We ran AM05 on Fe5B2Si in I4/mcm (+0.75% uniaxial strain along [001]) and found that its electronic density of states near the Fermi level (within about 0.4 eV) is 0.891 states/eV per atom, its spin polarization near E$_F$ is -42.09 % and its highest spin moment of any atom is 2.070 μ_B.